Computed values

low-cristobalite SiO$_2$(101) (single-silanol coverage: 4.9 nm⁻²), band of the rock of CH3 bonded to N (the highest in wavenumber of 3 such; 3 modes per cell) at the reacting site after the step O-SiMe3* + Sn(NMe2)4 → O-Sn(NMe2)3* + SiMe3(NMe2) (earlier: SiMe3(NMe2) binds at O-H and loses NMe2 as HNMe2), slab model with a cell area of 1.6 nm² / rev-vdW-DF2 (remark: such values missed their lab check in r2SCAN+rVV10; the product may have lower forms) / intensity-weighted mean harmonic frequency: 1215 1/cm
the reaction 5 TiCl4(g) + 16 Si2Cl6(g) → Ti5Si3(s) + 29 SiCl4(g) / ωB97M-V with measured sublimation enthalpies and rev-vdW-DF2's formation energy of the solid (remark: this method missed its lab check) / reaction enthalpy at 298 K: -6.53 eV
reaction Ni(acac)2(g) + 1/2 (CH3)3CNH2(g) → Ni(s) + 2 Hacac(g) + 3/4 C2H4(g) + 1/2 HCN(g), Hacac: acetylacetone (enol), acac: acetylacetonate / CCSD(T) with measured sublimation enthalpies / reaction enthalpy at 298 K: 1.60 eV
non-crystalline In–Ga–Zn oxide with [In]:[Ga]:[Zn] = 1:2:1, O atom (neighbours Ga at 1.81 Å (which has 4 O), Zn at 1.87 Å (3 O), In at 2.08 Å (5 O); 2.71 Å from the defect) at an O vacancy (charge 0; the missing O was bonded to 1 In, 1 Ga and 1 Zn; nearest metals Ga at 1.7 Å, In at 1.8 Å, Zn at 1.9 Å, Ga at 3.7 Å and In at 4.0 Å) / HSE06 on r2SCAN geometries (remark: such values missed their lab check; a learned potential made the glass) / ¹⁷O quadrupole coupling C_Q (eQV_zz/h): 5.45 MHz / asymmetry parameter of the nuclear quadrupole interaction: 0.71
amorphous Ga-Zn-O with Ga:Zn = 1:2, H atom (neighbours Zn at 1.63 Å (which has 3 O), Zn at 1.73 Å (4 O), Zn at 1.97 Å (4 O); nearest O at 2.47 and 2.49 Å) at interstitial H (charge -1; as H on metal; nearest metals Zn at 1.6 Å, Zn at 1.7 Å, Zn at 2.0 Å, Zn at 2.7 Å and Zn at 3.4 Å) / LAK on r2SCAN geometries (remark: such values missed their lab check, which had only other elements; a learned potential made the glass; usually not the lowest form at this charge) / ²H C_Q: 0.043 MHz / asymmetry parameter of the nuclear quadrupole interaction: 0.84
AlN (space group P63mc) doped with 3.0×10²¹ cm⁻³ Sn (6.25% of the Al sublattice), periodic charge-neutral doping, pristine r2SCAN lattice constants, SOC not included / TASK on r2SCAN geometries (remark: not checked against measurements; its carriers are neither clearly free nor bound) / M$_{tot}$ per dopant: 0.98 μ_B / Sn magnetic moment: 0.20 μ_B / spin moment on the atoms adjacent to Sn: 0.47 μ_B
Ti diffusion along the Σ3 (112)[1-10] symmetric tilt grain boundary in fcc Rh / RPBE (remark: the same calculation in r2SCAN missed its lab check) / ΔE$_{seg}$ (reference: most stable solute site in bulk Rh, negative = segregation favored): -0.08 eV
Ti substituting for Mo at the coincidence interface of tetragonal MoSi$_2$(110) with Ta-terminated WC-type TaN(0001), optimal segregation site, A = 0.71 nm² per solute, coincidence lattice of 4:9 surface meshes, azimuthal rotation 0.1°, TaN strained by 2.8% and 2.5% / DFT (r2SCAN) (remark: an idealized interface, with no sites tried inside the TaN) / minimum Ti-Si distance from the solute: 2.56 Å / minimum Ti-Ta distance from the solute: 2.79 Å / minimum Ti-Mo distance from the solute: 3.19 Å / Ti solute charge from Bader analysis: 1.15 e / atomic magnetic moment of the Ti solute, Hirshfeld partitioning: 0.00 μ_B / Voronoi volume of the Ti solute: 14.1 Å^3
diamond-cubic germanium, substitutional copper atom, at the measured lattice, charge -1, spin 1, about C3v symmetry, nucleus: Cu with 4 Ge at 2.31 to 2.35 Å, part of the defect and with the most spin / hybrid DFT (HSE06) (remark: transition-metal guests' couplings missed their lab check; the ground state is unsure; probably depends on the cell's size; sensitive to the k-mesh; much of the isotropic part may be the PAW potential's error; rough, as it's sensitive to the k-mesh; the orbital term is left out, and may be large) / smallest-magnitude principal value of the ⁶³Cu hyperfine tensor: -15.9 MHz / principal copper-63 hyperfine component of intermediate magnitude: -15.9 MHz / largest-magnitude principal value of the ⁶³Cu hyperfine tensor: -92.5 MHz / core-shell contribution to the ⁶³Cu isotropic HFCC: -15.0 MHz
non-crystalline In–Ga–Zn oxide with [In]:[Ga]:[Zn] = 2:1:1, O atom (neighbours Ga at 1.92 Å (which has 5 O), In at 2.06 Å (4 O), Zn at 2.07 Å (4 O), Zn at 2.08 Å (4 O); 3.68 Å from the defect) at an O vacancy holding one H (charge 0; as H on metal; the missing O was bonded to 3 In and 1 Zn; nearest metals In at 2.0 Å, In at 2.1 Å, In at 2.4 Å, Zn at 2.5 Å and Zn at 3.5 Å) / DFT (r2SCAN) (remark: not checked against measurements; a learned potential made the glass; it may ionize in a larger cell; this form is never the stable one in HSE06) / ¹⁷O a$_{iso}$: -44.4 MHz / principal value of A(¹⁷O) with the smallest magnitude: -35.0 MHz / intermediate-magnitude principal value of the ¹⁷O hyperfine tensor: -35.2 MHz / principal value of A(¹⁷O) with the largest magnitude: -63.1 MHz
hexagonal boron nitride, carbon dopant on a nitrogen site paired with a magnesium dopant on a boron site, measured cell parameters, net charge +1, electron spin 1/2, defect symmetry close to Cs / PBEsol on HSE06 geometries / net spin magnetization summed over all B sites: 0.05 electrons / net spin magnetization summed over all C sites: -0.05 electrons / net spin magnetization summed over all Mg sites: 0.00 electrons / net spin magnetization summed over all N sites: 1.00 electrons
tetragonal (P42/nmc) HfO2 with Se on 3.12% of the anion sites, stress-free, Hf32O62Se2 cell / HSE06 on r2SCAN+rVV10 geometries (remark: not checked against measurements; the tetragonal cell is distorted, and is tetragonal only on average) / calculated E$_{gap}$ (counting any defect levels): 4.05 eV
PF$_3$-precovered Ir(111) (1.9 PF$_3$ per nm²) with adsorbed IrH(PF$_3$)$_4$, periodic surface cell of 1.61 square nanometres / optB88-vdW//rev-vdW-DF2 (remark: the same calculation in rev-vdW-DF2 missed its lab check on clean surfaces; an adsorbed state may be short-lived; only a state on top of the layer, and a chemisorbed one may have been missed) / adsorbate binding energy (negative = attractive): -1.09 eV
bimolecular gas-phase exchange Sn(CH$_3$)$_4$ + Zn(C$_2$H$_5$)$_2$ → Sn(C$_2$H$_5$)(CH$_3$)$_3$ + Zn(C$_2$H$_5$)(CH$_3$) / transition-state theory with Eckart tunneling on PBE0-D3(BJ)//ωB97X-D3(BJ) (remark: not checked against measurements) / log₁₀ of the rate coefficient in cm³ molecule⁻¹ s⁻¹ at 100 °C in the high-pressure limit: -33.6 / log₁₀ of the rate coefficient in cm³ molecule⁻¹ s⁻¹ at 200 °C in the high-pressure limit: -29.8 / log₁₀ of the rate coefficient in cm³ molecule⁻¹ s⁻¹ at 300 °C in the high-pressure limit: -27.2 / log₁₀ of the rate coefficient in cm³ molecule⁻¹ s⁻¹ at 400 °C in the high-pressure limit: -25.4
shorted metal-ferroelectric-metal structure of Pca2_1 Hf$_{0.5}$Zr$_{0.5}$O$_2$(001) with Ta-terminated TaN(111) as top and bottom electrodes, 8 cation planes thick, ordered alloy, rock-salt TaN strained to fit the film, abrupt single-domain model, polarization counted from cubic fluorite, with 1/2 O removed and 1/2 N added for each outermost cation at its top interface, at the bottom electrode / RPBE on r2SCAN+rVV10 geometries (remark: the same calculation in r2SCAN+rVV10 missed its lab check; an electrode reconstructed; a band edge is near the Fermi level in r2SCAN+rVV10, so carriers may spill into the film; electrons in the film probably pin an interface's barrier; includes any change in the interface's bonding) / change in electron Schottky barrier height on polarization reversal (P away from minus toward the electrode): -0.85 eV
monoclinic HfO2 (space group P21/c), Si on Hf's site next to Sr on Hf's site, charge -1, spin 1/2, about C1 symmetry, nucleus: Si with 5 O at 1.67 to 1.84 Å, part of the defect, 3.0 Å from the atom with the most spin / r2SCAN on HSE06 geometries (remark: this charge is never the stable one) / ∫(ρ↑ − ρ↓) dV over the atom's Voronoi cell: -0.004 electrons
gaseous RuF2(OH), name: difluoro(hydroxo)ruthenium / binary-encounter-Bethe (BEB) theory on G0W0 levels//ωB97X-D3(BJ) (remark: not checked against measurements) / Maxwellian electron-impact ionization rate coefficient at T$_e$ = 2 eV: 1.2e-16 m³/s / Maxwellian electron-impact ionization rate coefficient at T$_e$ = 3 eV: 1.2e-15 m³/s / Maxwellian electron-impact ionization rate coefficient at T$_e$ = 5 eV: 9.4e-15 m³/s / Maxwellian electron-impact ionization rate coefficient at T$_e$ = 10 eV: 5.5e-14 m³/s
single gold adatom at an A-type step, with its square microfacet, on Mg(0001) / r2SCAN+rVV10 (remark: this method missed its lab check on barriers; the adatom is metastable, as it's lower once it enters or rearranges the surface) / activation energy for adatom hopping on the upper terrace: 0.042 eV / E$_a$ for hopping along the step foot: 0.582 eV / step-down diffusion barrier via the hopping mechanism, relative to the upper-edge site: 0.325 eV / ΔE$_{ES}$ for the hopping mechanism, E$_{TS}$(descent) − E$_{TS}$(terrace): 0.195 eV / step-descent barrier by exchange, from the upper step edge: 0.012 eV / saddle-point energy for step descent by exchange relative to the terrace-diffusion saddle point: -0.119 eV
reactant complex of the gas-phase ligand exchange MoO2(acac)2 + SiH2Cl2 → MoO2(acac)Cl + SiH2ClOC(CH3)(CHC(CH3)(O)), singlet; acac: acetylacetonate / ωB97X-D3(BJ) / d(Si–O) for the bond formed by the reaction: 3.58 Å / silicon-oxygen bond order from Mayer analysis for the bond that the reaction forms: 0.00
ZrO$_2$:La,Sc (antipolar Pbca, La = 6.25% of cations, Sc = 6.25% of cations, compensating V_O = 3.12% of O sites), zero pressure, one Zr$_{28}$La$_2$Sc$_2$O$_{62}$ SQS / r2SCAN+rVV10 / average Bader charge per La atom: 2.12 e / average Bader charge per Zr atom: 2.68 e / average Bader charge per Sc atom: 2.14 e / average Bader charge per O atom: -1.35 e
Si-terminated bare CoSi$_2$(111) surface (outermost trilayer Si-Co-Si), Ni atom (bonded to 6 C, and to Si and Co of the surface) of intact adsorbed NiCp2, θ = 0.91 nm⁻² / RPBE ΔSCF on r2SCAN+rVV10 geometries (remark: not checked against measurements; partly dissociated, with a bond stretched by over 18%; less sure for a transition metal in a compound) / shift in Ni 2p3/2 core ionisation energy (binding energy plus adsorbate-free surface work function) relative to nickel attached to 4 C in Ni(CO)$_4$ gas: -3.70 eV
N on O's site in amorphous In-Ga oxide (In:Ga = 1:5), at an O site originally bonded to Ga at 1.86 Å, Ga at 1.89 Å, In at 2.08 Å / DD-PBE0 (remark: a learned potential made the glass; not checked against measurements, and a related check on crystals missed; a single hole may be bound too weakly; one site in one model) / acceptor level (0/−1) below E$_c$: 1.51 eV / acceptor level (0/−1) above E$_v$: 2.92 eV
gas-phase conversion of SiBr$_2$F$_2$ to SiBrF$_3$ via protonolysis by HF with release of HBr / CCSD(T)//ωB97X-D3(BJ) / 298 K reaction enthalpy: -66.2 kJ/mol
β-Si$_3$N$_4$(0001) slab terminated by 6.0 NH$_2$ and 6.0 NH per square nanometer of surface, N atom (in C4H13N2Si; bonded to 2 H and Si) of the adsorbed product of the step N-SiH2(NEt2)* + NH2 → N-SiH(NH2)(NEt2)* + H (earlier: SiH2(NEt2)2 binds at N-H and loses NEt2 as HNEt2), θ = 0.67 nm⁻² / PBEsol ΔSCF on r2SCAN+rVV10 geometries (remark: its lab check passed, but had no case like this; the product may have lower forms) / N 1s core-level binding energy (CLBE, from the surface's pre-adsorption vacuum level, aligned to one measured peak): 402.68 eV / XPS chemical shift of N 1s from the substrate component: 2.13 eV
hydrolytic cleavage of the germanium–oxygen bond of the SiGe model compound GeH(SiH$_3$)$_2$-OH by H2O in an aqueous medium, +3 explicit H2O, pure H2O, associative / B3LYP-D4/C-PCM (remark: this method missed its lab check) / increase in Gibbs energy at 25 °C across the pair of points setting the barrier in ωB97M-V: 93.7 kJ/mol
ditantalum nitride (space group #162), boron at an interstitial site, alternative low-energy site, B kicks out a host N atom and occupies its site, coordinated by 6 Ta and 1 N, 0.13 Å from the nearest ideal N position, with host N displaced off-lattice / DFT (r2SCAN) (remark: rough, from a coarse k-mesh) / relaxation volume: 6.0 Å^3
aqueous oxidation of the Si-H bond of Si(OSiH3)(SiH3)2-H (a cluster model of silicon's native oxide) by H2O2 with F⁻, 3 additional explicit water molecules, 1 M preassociated etchant, stepwise oxidation / ωB97M-V/SMD//B3LYP-D4 (remark: this method missed its lab check) / ΔG‡ at 25 °C (maximum rise in G from the reactants or any prior minimum): 98.7 kJ/mol / log10 of the per-bond transition state theory rate in s⁻¹ at 25 °C with 1 M preformed etchant complex: -4.5
Al,F-codoped monoclinic Hf$_{0.5}$Zr$_{0.5}$O$_2$ (P21/c) with Al on 6.25% of cation sites and F on 3.12% of anion sites, zero pressure, one Hf$_{15}$Zr$_{15}$Al$_2$O$_{62}$F$_2$ SQS / r2SCAN+rVV10 / mean static dielectric constant at fixed strain: 18.1 / ε$_{min}$^S (static, smallest principal value): 15.1 / intermediate principal static κ at fixed strain: 19.3 / ε$_{max}$^S (static, largest principal value): 19.9
O vacancy with added N near the amorphous HfO$_2$/amorphous In$_2$O$_3$ interface, 2.0 Å into the a-HfO$_2$ from interface 1 / hybrid DFT (HSE06) (remark: one site in one model; the defect moves or rebonds away from this site; this method missed its lab check) / Fermi-contact term A$_{iso}$ for N-14, atom of highest spin density, q = +4: 44.7 MHz
underdense amorphous InGaZnO$_4$ of density 5.24 g/cm³, O atom (of a hydroxyl; neighbours Zn at 1.90 Å (which has 4 O), In at 2.14 Å (5 O); H at 0.972 Å; 0.97 Å from the defect) at interstitial H (charge +1; as a hydroxyl; nearest metals Zn at 2.5 Å, In at 2.7 Å, Zn at 3.0 Å, Zn at 3.1 Å and Ga at 3.4 Å) / LAK on r2SCAN geometries (remark: such values missed their lab check; a learned potential made the glass; includes a lasting rearrangement of the glass) / ¹⁷O quadrupole coupling C_Q (eQV_zz/h): 6.88 MHz / asymmetry parameter of the nuclear quadrupole interaction: 0.79
a Ge vacancy near the interface of SiO2 on Si0.5Ge0.5(001) strained to Si, 9.0 Å into the Si0.5Ge0.5 from interface 2, at a site bonded to 2 Ge + 2 Si / hybrid DFT (HSE06) (remark: one site in one model; a nearby site is lower; a lower state of another sort isn't counted; not converged with the cell's size; this method missed its lab check; includes rebonding) / E$_T$,vert(-1→-2) − E$_V$(Si$_{0.5}$Ge$_{0.5}$): 0.72 eV / relaxation energy after the vertical transition from charge -1 to -2: 0.31 eV / E$_T$,vert(-2→-1) − E$_V$(Si$_{0.5}$Ge$_{0.5}$): 0.19 eV / relaxation energy after the vertical transition from charge -2 to -1: 0.22 eV / ΔQ (-1/-2): 9.0 amu^½ Å
gas-phase ion-pair formation e⁻ + Co(MeCp)(C4H6) → Co(C4H6)⁺ + MeCp⁻ + e⁻, ligand: butadiene / B2GP-PLYP-D3(BJ)//ωB97X-D3(BJ) (remark: not checked against measurements) / thermochemical threshold E$_{th}$(0 K): 9.57 eV